Relaxed structures from a DFT study of a free-standing (111) film of 6 cation layers cut from polar orthorhombic (Pca21) HfO2; polar axis c, 1×2 cell, with 2 × (OH⁻ added on the positive face and H⁺ added on the negative face) per 90 Å² cell

They can include metastable forms, forms that only their symmetry keeps from distorting, and reference structures, such as a clean host or a free molecule. Many lattices were held, and may come from another functional. Learned potentials proposed many of the starting structures, and made any amorphous part.

A film (4 H, 48 Hf and 98 O atoms), relaxed in r2SCAN+rVV10:
150
Lattice="7.1084 0 0 7.0753 12.638 0 0 0 32.9" pbc="T T F"
H 5.589 5.168 7.01
H 12.058 10.104 7.033
O 11.519 9.641 7.682
O 5.516 4.605 7.786
O 1.069 0.017 8.169
O 8.605 5.617 8.226
O 4.036 6.743 8.311
O 12.292 12.115 8.264
O 3.572 2.482 8.395
O 7.208 8.99 8.449
Hf 3.486 4.879 8.922
O 6.898 2.482 8.968
Hf 7.022 11.201 9.005
Hf 1.819 1.62 9.132
Hf 5.24 8.142 9.078
Hf 5.159 1.343 9.174
Hf 7.095 4.6 9.236
Hf 8.711 7.598 9.205
Hf 10.786 10.883 9.344
O 10.25 8.905 9.584
O 6.807 6.646 9.709
O 3.377 0.264 9.825
O 9.006 3.673 9.925
O 12.583 10.077 10.067
O 8.66 10.91 10.129
O 4.979 4.591 10.223
O 6.401 0.059 10.387
O 9.728 6.259 10.452
O 4.612 2.037 11.089
O 5.072 7.719 11.143
O 8.047 8.351 11.101
O 1.583 1.393 11.158
O 7.171 4.6 11.405
O 10.774 10.955 11.51
Hf 3.452 0.447 11.948
Hf 6.942 6.763 11.879
Hf 5.303 3.696 12.05
Hf 8.885 9.989 11.981
Hf 8.758 3.342 12.073
Hf 12.315 9.633 12.147
Hf 7.138 0.227 12.248
Hf 10.627 6.548 12.221
O 6.889 10.77 12.307
O 3.31 4.449 12.358
O 6.908 2.288 12.707
O 10.43 8.6 12.725
O 5.417 5.723 12.904
O 8.971 12.035 12.899
O 5.135 0.185 13.036
O 8.614 6.502 13.027
O 2.804 1.99 13.272
O 6.329 8.279 13.286
O 8.105 4.037 14.024
O 5.109 3.391 14.128
O 8.649 9.709 14.103
O 11.67 10.347 14.063
O 10.712 6.607 14.437
O 7.204 0.292 14.454
Hf 6.972 2.455 14.843
Hf 8.847 5.681 14.949
Hf 10.497 8.764 14.853
Hf 8.727 11.628 15.047
Hf 12.411 12.002 14.972
Hf 5.177 5.329 15.054
O 3.337 0.126 15.191
Hf 3.539 2.235 15.153
O 6.863 6.448 15.217
Hf 7.077 8.551 15.153
O 3.316 4.279 15.663
O 6.867 10.595 15.669
O 5.406 1.407 15.829
O 8.936 7.728 15.832
O 1.547 2.169 15.95
O 5.082 8.481 15.958
O 6.359 3.991 16.211
O 9.887 10.305 16.223
O 4.564 6.025 16.989
O 8.105 12.337 16.993
O 8.648 5.407 17.053
O 12.189 11.717 17.058
O 3.614 2.28 17.376
O 7.151 8.605 17.386
Hf 3.389 4.452 17.789
Hf 6.936 10.763 17.801
Hf 1.749 1.367 17.892
Hf 5.289 7.687 17.906
Hf 5.183 1.003 17.977
Hf 8.722 7.322 17.986
O 6.869 2.125 18.13
Hf 7.085 4.24 18.08
O 10.41 8.443 18.13
Hf 10.613 10.546 18.096
O 6.856 6.281 18.607
O 10.392 12.591 18.596
O 8.931 3.41 18.752
O 12.472 9.733 18.779
O 5.092 4.146 18.86
O 8.622 10.464 18.898
O 9.91 5.998 19.156
O 13.44 12.32 19.161
O 4.557 1.678 19.922
O 8.122 7.997 19.936
O 1.558 1.092 20.003
O 5.091 7.414 20.014
O 7.156 4.299 20.307
O 10.679 10.609 20.324
Hf 3.39 0.119 20.707
Hf 6.927 6.448 20.73
Hf 5.292 3.358 20.787
Hf 8.825 9.658 20.85
Hf 8.706 3.022 20.943
O 3.303 4.112 21.019
Hf 3.52 6.241 21.039
Hf 12.239 9.345 20.973
Hf 7.055 12.587 21.025
O 6.834 10.459 21.074
O 6.829 1.977 21.52
O 10.395 8.264 21.571
O 5.359 5.392 21.696
O 8.891 11.732 21.693
O 8.642 6.093 21.81
O 12.178 12.445 21.816
O 2.792 1.644 22.117
O 6.369 8.014 22.094
O 5.011 3.077 22.856
O 8.136 3.672 22.865
O 8.617 9.435 22.93
O 11.587 10.047 22.889
O 0.089 0.066 23.299
O 3.584 6.299 23.294
Hf 6.834 2.212 23.722
Hf 8.788 5.451 23.736
Hf 12.341 11.773 23.72
Hf 5.124 4.894 23.828
Hf 10.469 8.399 23.767
Hf 8.604 11.271 23.764
Hf 3.443 1.975 23.948
O 6.79 6.098 23.963
Hf 6.904 8.265 23.994
O 10.289 12.4 24.084
O 5.212 1.12 24.531
O 3.228 4.05 24.51
O 6.754 10.463 24.466
O 8.77 7.423 24.56
O 5.061 8.123 24.757
O 1.519 1.842 24.944
O 6.3 3.687 24.941
O 9.718 9.962 25.104
H 1.456 2.521 25.629
H 10.196 10.233 25.89
